Simulation summary

Crystal & Symmetry & System & Theory & a [Å] & Lattice parameter c [Å] & Mean dopant–neighbour distance over the 12 closest atoms [Å] & Change in average atomic volume [%] \\
\hline
UCoAl & P6̄2m & Hg-for-Al substitution (HgAl), 1 out of 9 & PBEsol & 6.474 & 3.999 & 2.896 & 1.390 \\